Calculations on CrSi2-type NbGe<sub>2</sub> (DFT-r2SCAN optimised crystal structure) with r2SCAN + Boltzmann transport with a constant mean free path (remark: not checked against measurements) yield a transverse orbital magnetoresistance Δρ/ρ (averaged over three axes, with field times mean free path at 100 T nm) of 1.3 %, a transverse orbital magnetoresistance Δρ/ρ (averaged over three axes, with field times mean free path at 1000 T nm) of 40 %, a longitudinal orbital magnetoresistance Δρ/ρ (averaged over three axes, with field times mean free path at 100 T nm) of 0.63 % and a longitudinal orbital magnetoresistance Δρ/ρ (averaged over three axes, with field times mean free path at 1000 T nm) of 19 %.
Calculations on the reaction of SiF<sub>4</sub> with Si<sub>2</sub>H<sub>6</sub> to form SiH<sub>3</sub>SiF<sub>3</sub> and SiH<sub>3</sub>F in the gas phase with r2SCAN-D4//ωB97X-D3(BJ) (remark: not checked against measurements) yield a reaction enthalpy at 298 K of 33.2 kJ/mol.
With PBEsol ΔSCF on r2SCAN+rVV10 geometries, we obtain for a surface O atom (bonded to 3 Al; accepting an H bond from O; 2.9 Å below the adsorbate-free surface's top heavy atom) beside intact adsorbed AlHMe2 on a-Al<sub>2</sub>O<sub>3</sub> (7.2 OH/nm²) (surface coverage 0.90 nm⁻²) (remark: its lab check passed, but had no case like this; one small patch, and a learned potential made the glass; the surface is metastable, as it has a lower form; a bond of the surface opens) a core-level O 1s binding energy (from the vacuum level of the adsorbate-free surface, calibrated to one measured line) of 535.96 eV and a core-level O 1s binding-energy shift (relative to the substrate's own line) of -0.08 eV.
Calculations on gaseous NiF(dmamp) (name: (1-dimethylamino-2-methyl-2-propoxo)fluoronickel) with ωB97M-V//ωB97X-D3(BJ) (remark: not checked against measurements; spin-contaminated) yield a vertical ionization energy of 8.92 eV.
With r2SCAN, we obtain for an O atom (bonded to 1 In, 1 Ga and 1 Zn; 2.94 Å from the defect) at interstitial H (charge -1; as H on metal; nearest metals In at 1.9 Å, In at 2.0 Å, Zn at 3.3 Å, Zn at 3.3 Å and Ga at 3.3 Å) in a-InGaZnO<sub>4</sub> (remark: not checked against measurements; a learned potential made the glass; usually not the lowest form at this charge; without the cell's charged background, about 0.2 eV higher per unit of positive charge; with the core hole its sign may differ) an initial-state O 1s binding-energy shift (relative to its element's mean in the defect-free film) of 0.13 eV and an initial-state O 1s binding-energy shift (relative to the same atom without the defect) of 0.06 eV.
With PBEsol on HSE06 geometries, we obtain for the vacancy-carbon pair (V<sub>O</sub>–C<sub>O</sub>) in m-HfO<sub>2</sub> (charge -1, spin 1/2, on the O site with 4 Hf at a mean 2.20 Å and the O site with 3 Hf at a mean 2.08 Å, about C1 symmetry, nucleus: O with 3 Hf at 2.05 to 2.14 Å, 3.61 Å from the atom with the most spin) an isotropic ¹⁷O hyperfine coupling a of -9.98 MHz, an axial ¹⁷O hyperfine coupling b (A∥ = a + 2b) of -2.36 MHz, a quadrupole coupling eQVzz/h of ¹⁷O of 0.77 MHz and a net spin on the atom (in its Voronoi cell) of 0.039 electrons.
Calculations on the H<sub>2</sub>O adsorbate on a (111) diamond face whose top carbon atoms each carry one hydrogen atom (adsorbed without dissociation, 1.14/nm²) with r2SCAN+rVV10 yield a net Bader charge on the adsorbate of -0.02 e and a vacuum level shift on adsorption of -0.02 eV.
With LC-ωPBE-D3(BJ)/SMD//B3LYP-D4, we obtain for the reaction of Si(NHSiH<sub>3</sub>)<sub>2</sub>(OH)-NHSiH<sub>3</sub> (SiN cluster model) with liquid water to break the Si-N bond (model with 3 extra explicit waters, reacting directly in pure water without forming an adduct) (remark: this method missed its lab check; the change with temperature is unreliable; ωB97M-V's Si-N barriers are far below those from measured etch rates) a log10 of the Eyring rate per bond in s⁻¹ (80 °C, in pure water) of -3.6 and a log10 of the Eyring rate per bond in s⁻¹ (160 °C, in pure water) of -2.2.